Compound  Space group  System  Functional  Remark  Result
InBaAs  Pnma  (100) facet, 7.8 Å thick  PBEsol  -  computed bandgap 0.0 eV
Sn3Y4La2O2  I4/mmm  (101) facet, 9.1 Å thick  HSE06  doubtful: the gap is so narrow that the bands may be crossed or inverted  computed lowest direct band-gap energy E_dir 0.029 eV
BiSb3As4Se4  Cm  -  HSE06+D3(BJ)  -  computed bandgap 0.0 eV
Bi2Sb4Se3Te6  P1  As substituting for Se (next to 1 Bi and 5 Sb), 1 in 6  r²SCAN+D3(BJ)  -  substitution energy E_sub 1.2 eV
CaBa2SeO6  Fm-3m  (110) facet, 11.5 Å thick  r2SCAN  -  CBM depth below vacuum 2.8 eV
Sn2Ag6Sr  P4/mmm  neutral Sr vacancy, supercell size: 36 atoms  r2SCAN  -  average DOS within approximately ±0.4 eV of the Fermi level 0.315 states/eV per atom
Al5Ga3P5As3  Cm  substitutional Si impurity at the Al site (site 2 of 5), 5% Si doping  r2SCAN  -  lattice parameter a 25.65 Å; cell length b 3.912 Å; lattice constant c 6.787 Å; mean dopant-site bond length (CN = 4) 2.320 Å; change in average atomic volume -0.528 %
Ga3RhY3Si2  P-62m  -  PBEsol  -  volume per atom 19 Å³ per atom